Relaxed structures from a DFT study of N on B's site in BN (F-43m)

They can include metastable forms, forms that only their symmetry keeps from distorting, and reference structures, such as a clean host or a free molecule. Many lattices were held, and may come from another functional. Learned potentials proposed many of the starting structures, and made any amorphous part.

A supercell with the defect (107 B and 109 N atoms, charge -1, net moment 1 μB), relaxed in HSE06:
216
Lattice="0 10.8294 0 -10.8294 0 0 0 0 10.8294" pbc="T T T"
B -7.224 0.001 0.001
B -9.034 1.785 0.048
B -5.421 1.808 0.003
B -1.83 1.824 0.03
B -7.216 3.614 0.01
B -3.615 3.613 0.003
B -0.001 3.601 0.007
B -9.026 5.413 0.001
B -5.413 5.411 0.001
B -1.805 5.414 0
N -6.315 0.906 0.906
N -2.732 0.914 0.914
N -8.095 2.734 0.911
N -4.517 2.714 0.907
N -0.904 2.711 0.91
N -9.927 4.513 0.905
N -6.312 4.521 0.906
N -2.708 4.514 0.905
N -8.123 6.318 0.902
N -4.516 6.312 0.903
N -0.904 6.318 0.902
N -9.93 8.138 0.889
N -6.316 8.119 0.902
N -2.733 8.104 0.898
N -8.112 9.932 0.9
N -4.522 9.926 0.905
N -1.012 9.939 0.902
N -9.831 1.003 1.003
B -9.034 0.047 1.786
B -5.421 0.003 1.808
B -1.83 0.03 1.824
B -10.783 1.797 1.797
B -7.218 1.814 1.814
B -3.621 1.813 1.813
B -9.017 3.612 1.813
B -5.416 3.616 1.81
B -1.798 3.61 1.809
B -7.22 5.419 1.807
B -3.609 5.415 1.805
B 0 5.416 1.804
B -9.028 7.231 1.797
B -5.417 7.22 1.804
B -1.81 7.222 1.797
B -7.224 9.035 1.799
B -3.619 9.022 1.803
B -10.818 9.059 1.782
N -8.094 0.91 2.735
N -4.517 0.907 2.714
N -0.904 0.91 2.711
N -9.922 2.737 2.737
N -6.31 2.716 2.716
N -2.709 2.712 2.712
N -8.118 4.522 2.714
N -4.51 4.516 2.711
N -0.902 4.518 2.712
N -9.928 6.324 2.704
N -6.317 6.321 2.708
N -2.707 6.319 2.707
N -8.124 8.127 2.703
N -4.515 8.122 2.708
N -0.906 8.14 2.688
N -9.93 9.941 2.698
N -6.316 9.929 2.71
N -2.718 9.931 2.71
B -7.216 0.009 3.614
B -3.615 0.003 3.613
B -0.001 0.007 3.601
B -9.017 1.813 3.612
B -5.416 1.81 3.616
B -1.798 1.809 3.61
B -10.821 3.617 3.617
B -7.218 3.615 3.615
B -3.608 3.613 3.613
B -9.024 5.42 3.61
B -5.414 5.418 3.611
B -1.803 5.417 3.609
B -7.222 7.224 3.606
B -3.609 7.221 3.608
B 0 7.229 3.6
B -9.029 9.036 3.599
B -5.417 9.027 3.607
B -1.805 9.032 3.605
N -9.927 0.905 4.513
N -6.312 0.905 4.521
N -2.708 0.905 4.513
N -8.118 2.714 4.522
N -4.51 2.711 4.516
N -0.902 2.712 4.518
N -9.926 4.52 4.52
N -6.315 4.516 4.516
N -2.705 4.514 4.514
N -8.121 6.32 4.51
N -4.51 6.318 4.512
N -0.902 6.322 4.508
N -9.928 8.126 4.506
N -6.317 8.122 4.508
N -2.706 8.123 4.508
N -8.123 9.929 4.511
N -4.512 9.927 4.51
N -0.904 9.929 4.511
B -9.026 0.001 5.414
B -5.413 0.001 5.411
B -1.805 0 5.414
B -7.22 1.807 5.419
B -3.609 1.805 5.415
B 0 1.804 5.416
B -9.024 3.61 5.42
B -5.414 3.611 5.418
B -1.803 3.609 5.417
B -10.827 5.415 5.415
B -7.219 5.415 5.415
B -3.607 5.415 5.415
B -9.025 7.219 5.409
B -5.414 7.219 5.411
B -1.803 7.221 5.412
B -7.22 9.024 5.407
B -3.608 9.024 5.411
B 0 9.027 5.413
N -8.123 0.902 6.318
N -4.516 0.903 6.312
N -0.904 0.902 6.318
N -9.928 2.704 6.324
N -6.317 2.708 6.321
N -2.707 2.707 6.319
N -8.121 4.51 6.32
N -4.511 4.512 6.318
N -0.902 4.508 6.322
N -9.926 6.31 6.31
N -6.315 6.314 6.314
N -2.705 6.315 6.315
N -8.118 8.116 6.307
N -4.51 8.119 6.311
N -0.903 8.119 6.312
N -9.926 9.926 6.315
N -6.31 9.924 6.304
N -2.71 9.925 6.313
B -9.028 1.797 7.231
B -5.417 1.804 7.22
B -1.81 1.797 7.222
B -7.222 3.605 7.224
B -3.609 3.608 7.221
B 0 3.6 7.229
B -9.025 5.409 7.219
B -5.414 5.411 7.219
B -1.803 5.412 7.221
B -10.824 7.212 7.212
B -7.219 7.214 7.214
B -3.607 7.217 7.217
B -9.018 9.017 7.212
B -5.416 9.02 7.21
B -1.801 9.025 7.218
B -7.21 10.823 7.207
B -3.622 10.827 7.209
B -0.003 10.824 7.226
N -9.93 0.889 8.138
N -6.316 0.902 8.119
N -2.734 0.898 8.104
N -8.124 2.703 8.127
N -4.515 2.708 8.122
N -0.906 2.688 8.14
N -9.929 4.506 8.126
N -6.317 4.508 8.122
N -2.706 4.508 8.123
N -8.118 6.307 8.116
N -4.51 6.311 8.119
N -0.903 6.313 8.119
N -9.923 8.094 8.094
N -6.31 8.111 8.111
N -2.71 8.119 8.119
N -8.087 9.92 8.088
N -4.523 9.922 8.111
N -0.906 9.928 8.113
B -7.224 1.799 9.035
B -3.619 1.803 9.022
B -9.029 3.599 9.036
B -5.417 3.607 9.027
B -1.806 3.605 9.031
B -7.22 5.407 9.024
B -3.609 5.411 9.024
B 0 5.413 9.027
B -9.018 7.212 9.017
B -5.416 7.21 9.02
B -1.801 7.218 9.025
B -10.802 9.028 9.028
B -7.209 9.014 9.014
B -3.631 9.018 9.017
B -8.992 10.805 9.025
B -5.421 10.827 9.021
B -1.849 10.813 9.008
B -10.819 1.782 9.059
N -9.74 9.79 9.79
N -8.113 0.9 9.932
N -4.522 0.905 9.926
N -1.012 0.903 9.939
N -9.931 2.698 9.941
N -6.316 2.71 9.929
N -2.718 2.711 9.931
N -8.123 4.51 9.929
N -4.512 4.51 9.927
N -0.904 4.511 9.929
N -9.926 6.315 9.926
N -6.31 6.304 9.925
N -2.71 6.313 9.925
N -8.087 8.088 9.92
N -4.523 8.111 9.922
N -0.905 8.114 9.928
N -6.314 9.922 9.922
N -2.759 9.916 9.916
N -0.494 10.534 10.533
B -7.21 7.207 10.824
B -3.622 7.209 10.827
B -0.003 7.226 10.824
B -8.992 9.024 10.806
B -5.421 9.021 10.827
B -1.849 9.008 10.812
B -3.631 10.828 10.827
